DFT results

When Ba₇In(BO₃)₆ (space group R3̄) is calculated with r²SCAN, the mean Bader charge (Ba) is 1.64 e, the mean Bader charge (In) is 2.02 e, the mean Bader charge (B) is 2.39 e and the mean Bader charge (O) is -1.54 e. We ran r²SCAN+rVV10 on PaHI₆ (space group C2/m) and found that its mean Bader charge (Pa) is 2.13 e, its mean Bader charge (H) is 0.11 e and its mean Bader charge (I) is -0.37 e. We ran r²SCAN+rVV10 on MnGeOSe (space group P4/nmm) (remark: elastically unstable) and found that its elastic constant (C11) is 67.6 GPa, its elastic constant (C12) is 29.4 GPa, its elastic constant (C13) is 36.2 GPa, its elastic constant (C33) is 75.0 GPa, its elastic constant (C44) is -12.1 GPa and its elastic constant (C66) is 27.2 GPa. When Hf₂TiNi₉ (space group P4/mmm) is calculated with r²SCAN, the states at Fermi level with spin-orbit coupling is 0.15 per eV per atom and the cohesive energy with spin-orbit coupling is 5.28 eV/atom. When Rb2NpPu2S6 (space group C2/m) is calculated with r²SCAN+rVV10, the mean Bader charge (Rb) is 0.82 e, the mean Bader charge (Np) is 2.02 e, the mean Bader charge (Pu) is 1.84 e and the mean Bader charge (S) is -1.22 e. When Na5V3F12 (space group P-62m) is calculated with r²SCAN+U, the volume is 12.2 Å³ per atom. When Ti₂VIr (space group P4/mmm) is calculated with r²SCAN+SOC, the magnetic anisotropy constant is 0.62 MJ/m³ and the magnetic anisotropy energy is 0.23 meV per magnetic atom. When Hf2NiN (space group Cmcm) is calculated with r²SCAN, the nearest neighbours (Hf–N) is 2.21 Å and the nearest neighbours (Ni–Ni) is 2.55 Å. We ran r²SCAN on CsCu₅S₃ (space group Pmma) and found that its energy above hull is 11 meV/atom, its cohesive energy is 3.70 eV/atom and its density is 5.39 g/cm³. We ran r²SCAN on BiCdS₂Br (space group C2/m) and found that its shear modulus is 20.5 GPa, its Young's modulus is 52.2 GPa, its Poisson ratio is 0.28, its density is 6.08 g/cm³, its hydrostatic bulk modulus is 37.8 GPa and its universal anisotropy index is 0.44. When Bi₁₂NbO₂₀ (space group I23) is calculated with r²SCAN, the electrons per atom (filled shells, Bi 6s) is 1.7, the band centre from the Fermi level (filled shells, Bi 6s) is -11.21 eV, the electrons per atom (filled shells, Bi 6p) is 1.4, the band centre from the Fermi level (filled shells, Bi 6p) is -6.24 eV, the electrons per atom (filled shells, Nb 4d) is 2.7 and the band centre from the Fermi level (filled shells, Nb 4d) is -6.58 eV. We ran r²SCAN on La2Rh4AsP3 (space group P-4m2) and found that its quadrupole coupling size (As) is 77.4 MHz and its highest NQR line (As) is 38.7 MHz. When CsRbMgPb (space group P2₁/m) is calculated with r²SCAN, the electrons per atom (filled shells, Cs 5p) is 6.0, the band centre from the valence band top (filled shells, Cs 5p) is -10.09 eV, the electrons per atom (filled shells, Rb 4p) is 6.0, the band centre from the valence band top (filled shells, Rb 4p) is -12.60 eV, the electrons per atom (filled shells, Pb 6s) is 1.8 and the band centre from the valence band top (filled shells, Pb 6s) is -7.77 eV. We ran r²SCAN+rVV10 shifted to the HSE06 gap on C₂₄H₃₈N₂O₄ (space group P1̄) and found that its onset of direct absorption at 1 per μm is 3.87 eV, its calculated onset above band gap is 0.00 eV, its onset of direct absorption at 10 per μm is 3.89 eV, its direct absorption at 589 nm is 0.00 per μm and its efficiency of an ideal solar cell 0.5 μm thick by direct absorption is 0.1 %. We ran r²SCAN on HfPdCu₂ (space group Pmmn) and found that its elastic constant (C44) is 64.5 GPa, its elastic constant (C55) is 26.6 GPa and its elastic constant (C66) is 36.7 GPa. When Cs₃AcV₂O₈ (space group P3̄m1) is calculated with HSE06, the calculated band gap is 5.14 eV.